{"formula": "amorphous SiO2 with 4.1 OH per nm²", "case": "reaction O-H* + SiH3(NSi2H6) → O-SiH2(NSi2H6)* + H2, 1.45 nm² cell", "xc": "r²SCAN+rVV10", "remark": "one patch of a glass that a learned potential made; the slab has a lower form", "length of the new Si-O bond in the product [Å]": 1.66, "length of the new H-O bond in the product [Å]": 0.97}